Calculated properties

At the r2SCAN level, a free-standing 2D crystal of Ta₃Se₂S₄ (same cell size and shape as Mo₃Se₂S₄) shows a work function Φ of 5.69 eV.

According to WC, rhombohedral Ag₃AlO₃ (silver aluminum oxide) in No. 155 has a formation energy per atom of -0.82 eV atom⁻¹.

At the RPBE level, monoclinic intermetallic AgCu₅Sn₂ in No. 6 ((001) in-plane biaxial strain of +1%, no out-of-plane cell relaxation) shows a density of states N(E) averaged over approximately E_F ± 0.2 eV of 0.264 states/eV per atom.

According to HSE06@PBE, a free-standing 2D crystal of MoO₃ (molybdenum oxide) (biaxial strain ε_∥ = +2%) has a CBM depth below vacuum of 5.94 eV.

At the GW (G₀W₀@LDA) level, trigonal InAl₂P₂As in No. 156 shows a calculated band-gap energy of 0.96 eV.

According to MACE-MPA-0 (machine-learned potential), rhombohedral Ni₃S₂ has a frequency of the lowest Γ-point optical mode (negative values denote imaginary frequencies) of 147.2 cm-1.

According to PBEsol, trigonal WMoSi₂C₄ in No. 156 ((0001) plane strained biaxially by +1%) has a mean atomic volume of 11.6 Å³/atom.

At the HSE06 level, SnO2 in P6222 shows a calculated band-gap energy of 3.67 eV. In experiments on SnO2 (P42/mnm), the band gap is 3.47 eV (298 K).

At the PBEsol level, rhombohedral PdSnSb₂ (palladium tin antimonide) in No. 160 (+0.75% shear, axes [112̄0] and [11̄00]) shows an average nearest-neighbor distance of 2.650 Å, a shortest bond length from Pd to its first coordination sphere of 2.586 Å and a maximum distance from Pd to its first-shell neighbors of 2.614 Å.

At the HSE06 level, monoclinic YSc₄InN₆ (yttrium scandium indium nitride) in No. 8 ((100) plane strained biaxially by +2%) shows a calculated band-gap energy of 1.50 eV.

At the PBE level, cubic Mn₂₁B₆Pb₂ in No. 225 shows a largest on-site spin moment of 1.980 Bohr magnetons.

At the PBEsol level, CaF2 in Fm-3m shows a calculated band-gap energy of 6.94 eV. Experiment gives it a band gap of 12.0 eV (approximate value).

At the PET-OMat-S (machine-learned potential) level, cubic BaSrHfSnO₆ in No. 216 (-0.75% uniaxial deformation along [110]) shows a strain energy E_s of 0.548 meV atom⁻¹ and a uniaxial stress (tension positive) of -1.654 GPa.

At the r2SCAN level, cubic Hf₃Ge (hafnium germanide) in No. 223 (same cell size and shape as Nb₃Ge) shows a Poisson's ratio ν_H in the Hill approximation of 0.330, a longitudinal sound speed in the polycrystalline material of 4.612 km s⁻¹, a v_t (polycrystal) of 2.323 km s⁻¹ and a θ_D from the mean sound velocity of 301.4 K.

According to PW91, a free-standing 2D crystal of HfVSe₄ (hafnium vanadium selenide) (same cell size and shape as HfVS₄) has a total magnetic moment per atom of 0.17 Bohr magnetons per atom.

According to PBEsol, orthorhombic intermetallic W₂RuPt in No. 25 has a density of states N(E) averaged over approximately E_F ± 0.2 eV of 0.764 states/eV per atom and an average Fermi velocity of 4.259 10⁵ m/s.

According to HSE06@PBE, AgH4YO4 in P2/m has a calculated band-gap energy of 3.34 eV.

According to HSE06, tetragonal PbPdHfO₄ (lead palladium hafnium oxide) in No. 107 has a calculated band-gap energy of 1.60 eV.

According to r2SCAN, rhombohedral MgSiSb₂ in No. 166 has a density of states N(E) averaged over approximately E_F ± 0.2 eV of 0.514 states/eV per atom and an average Fermi velocity of 7.136 10⁵ m/s.

According to PBEsol, a free-standing 2D crystal of SnTiSe₄ (tin titanium selenide) has a density of states N(E) averaged over approximately E_F ± 0.2 eV of 0.207 states/eV per atom.

At the PBE level, orthorhombic Al₂GeO₅ in No. 62 shows an electron effective mass of 0.40 m₀.

According to PBE, rhombohedral ordered Ge₁.₅Si₁.₅N₄ in No. 146 (same cell size and shape as Hf₃Si₃N₈) (remark: without LO-TO splitting) has a maximum zone-center phonon frequency (no LO-TO splitting) of 810 cm-1.

At the PBE+U level, K3CuFeO4 in Cmcm shows a calculated gap between occupied and unoccupied bands at the sampled k-points (may overestimate the band gap, reported as 0 below 0.1 eV) of 0.39 eV.

According to PET-OMAD-S (machine-learned potential), Pt2Mo-type VNi₂ (+1% uniaxial deformation along [100]) has a strain energy E_s of 0.739 meV atom⁻¹ and a uniaxial stress (tension positive) of 2.035 GPa.